First-principles data

compound  symmetry  system  theory  result
FePdSb4  P21/c, No. 14  -  r2SCAN+rVV10  density of states within about 0.4 eV of the Fermi level 0.573 states/eV per atom
Mo3VS5Se3  P3m1, No. 156  neutral antisite vanadium on the molybdenum sublattice (site 2 of 3), cell size N_atoms = 36  rVV10  density of states within about 0.4 eV of the Fermi level 0.248 states/eV per atom; spin polarisation near the Fermi level -17.34 %; net spin moment of the cell 2.652 μB; largest spin moment on one atom 0.791 μB
BaCa2LaAg4  R-3m, No. 166  strontium-on-barium substitution, 1-in-4 replacement  r2SCAN+D3(BJ)  density of states within about 0.4 eV of the Fermi level 0.667 states/eV per atom
ScRu2Ge2  I4/mmm, No. 139  -  LAK  density of states within about 0.4 eV of the Fermi level 0.509 states/eV per atom